{"compound": "L12 Pd3Fe", "method": "WC", "remark": "doubtful", "Fermi-surface average of vF [10⁵ m/s]": 2.771}
{"compound": "indium metal (In)", "space_group": "Cmcm, No. 63", "method": "HSE", "remark": "doubtful", "Fermi-surface average of vF [10⁵ m/s]": 15.39}
{"compound": "MoGe", "space_group": "Pm-3m, No. 221", "method": "HSEsol", "remark": "doubtful", "Fermi-surface average of vF [10⁵ m/s]": 5.201}
{"compound": "RhYC2", "space_group": "Amm2, No. 38", "system": "-2% [010] uniaxial strain", "method": "LDA", "remark": "doubtful", "Fermi-surface average of vF [10⁵ m/s]": 3.483}
{"compound": "Cu2Mo", "space_group": "P4/mmm, No. 123", "method": "rev-vdW-DF2", "remark": "doubtful", "Fermi-surface average of vF [10⁵ m/s]": 4.451}
{"compound": "ordered HgGa0.5Al0.5", "space_group": "C2/m, No. 12", "method": "rMS-RPBEl", "remark": "doubtful", "Fermi-surface average of vF [10⁵ m/s]": 11.60}
{"compound": "Li3Te", "space_group": "Pm-3m", "system": "on the lattice of Ag3Te", "method": "LDA", "remark": "doubtful", "Fermi-surface average of vF [10⁵ m/s]": 7.250}
{"compound": "Pd2ZrCa", "space_group": "P4/mmm, No. 123", "method": "LDA (VWN)", "remark": "doubtful", "Fermi-surface average of vF [10⁵ m/s]": 4.270}